Simulation summary

- amorphous In-Ga-Zn-O (In:Ga:Zn = 1:1:2), O atom (bonded to 3 In and 1 Ga; 3.69 Å from the defect) at interstitial H (charge -1; as H on metal; nearest metals Ga at 1.7 Å, Zn at 2.2 Å, In at 2.2 Å, Zn at 2.8 Å and In at 3.1 Å): r2SCAN (remark: such values missed their lab check; a learned potential made the glass; usually not the lowest form at this charge) quadrupole coupling C_Q of ¹⁷O 1.69 MHz, field-gradient asymmetry η 0.77